DFT results

- Ni2O(PO4) [I41/amd], (101) surface, ending in half a plane of O over O and 3 Ni: r2SCAN meta-GGA WF 5.65 eV
- spinel Ga2ZnO4 [No. 227], zinc-site lithium (LiZn): r2SCAN with HSE06 band edges emission FWHM at 300 K for electron capture in charge state 0 0.65 eV
- Sc5Ge0.75Si2.25 [No. 193], randomly mixed alloy: r2SCAN meta-GGA average volume per atom 19.8 A^3/atom
- As2Te2Se(01-18) [No. 166], Te-terminated, with As beneath, from the bulk band edges: HSE06 hybrid DFT CBM depth below vacuum 4.27 eV
- HfO2 (hafnium oxide) [No. 29], phosphorus interstitial (P_i), at the chemical potential limit most favorable to the defect: r2SCAN with HSE06 band edges energy of formation for net charge -2 with the electron chemical potential at the VBM 14.99 eV, energy of formation for net charge -3 with the electron chemical potential at the VBM 18.48 eV
- YWO4 (yttrium tungsten oxide) [No. 65], (131) surface, O-terminated, with YWO2 beneath: r2SCAN+U local moment on the tungsten atoms nearest the surface 0.36 μB
- intermetallic Y3Ir2(001) [No. 140], terminated by 4 Y, with 2 Ir beneath: r2SCAN meta-GGA WF 2.90 eV
- scheelite NbGdO4(101), GdO-terminated, with O beneath: r2SCAN meta-GGA E_surf 1.19 J m-2
- zinc-blende ZnS [F-43m], interstitial Zn: r2SCAN with HSE06 band edges N_unpaired (q = +2) 0.00, N_unpaired (q = +1) 1, N_unpaired (q = 0) 0.00
- BaAs2O6 [No. 15], arsenic-site silicon (SiAs), 4e position (0, 0.53, 0.25), grown under conditions most conducive to this defect: r2SCAN with HSE06 band edges (remark: further charges may be stable) energy of formation for net charge +1 with the electron chemical potential at the VBM 2.78 eV, energy of formation for net charge 0 with the electron chemical potential at the VBM 2.25 eV, energy of formation for net charge -1 with the electron chemical potential at the VBM 3.73 eV
- SrZrO3 (strontium zirconium oxide) [No. 62], strontium-site lanthanum (LaSr), at the chemical potential limit most favorable to the defect: r2SCAN with HSE06 band edges (remark: further charges may be stable) formation energy with the Fermi level at midgap -2.02 eV
- Cu2HgGe0.267Sn0.733S4 [No. 121], randomly mixed alloy: r2SCAN meta-GGA alloy mixing energy E_mix 2.1 meV per atom, Ω (regular solution model) 0.085 eV per shared site, density 5.58 g/cc, volume expansion relative to Vegard's rule 0.0 %
- GeAsP [P1]: HSE06 hybrid DFT theoretical electronic band gap of a single layer 2.02 eV
- intermetallic CoNiAl2(102) [No. 123], CoNiAl2-terminated, with CoNiAl2 beneath: r2SCAN meta-GGA direction-averaged surface stress (tensile positive) 2.9 N/m
- intermetallic Ba3Ag(001) [No. 63], Ba-terminated, with BaAg beneath: r2SCAN meta-GGA direction-averaged surface stress (tensile positive) 0.2 N/m
- C15 Fe2Y(110) [No. 227], Fe-terminated, with YFe beneath: r2SCAN meta-GGA WF 3.80 eV
- Ta0.5W0.5B [No. 63], randomly mixed alloy: r2SCAN meta-GGA average volume per atom 10.8 A^3/atom
- BaSnS3 [Pnma], (001) surface, ending in half a plane of S over Sn, S, Ba, S, S, Ba, S, Sn and 2 S: r2SCAN+rVV10 direction-averaged surface stress (tensile positive) 1.7 N/m
- Cu2PO4F(10-1) [No. 15], O-terminated, with O and Cu beneath: r2SCAN meta-GGA perpendicular relaxation of the outermost oxygen atoms away from the slab's central plane -0.04 Å
- olivine-type ZnLi2Br4, neutral lithium vacancy defect (VLi), 4c site (0.23, 0.25, 0.5), under Li-rich conditions: r2SCAN meta-GGA E_form 4.55 eV
- intermetallic Dy3Cu4Sn4(011) [No. 71], DyCu-terminated, with Sn beneath: r2SCAN meta-GGA WF 3.98 eV
- La2GaN3 (lanthanum gallium nitride) [No. 15], interstitial nitrogen (N_i), reservoirs: phases into which the host would decompose: r2SCAN with HSE06 band edges (remark: further charges may be stable) formation energy with the Fermi level at midgap 2.69 eV
- MgGeSb2 [No. 122], antimony-on-germanium antisite (SbGe), at the chemical potential limit most favorable to the defect: r2SCAN+rVV10 with HSE06 band edges formation energy with the Fermi level at midgap 0.60 eV
- Zn2Ti3O8 (zinc titanium oxide) [No. 12], (110) surface, O-terminated, with O and Zn beneath: r2SCAN meta-GGA E_surf 1.15 J m-2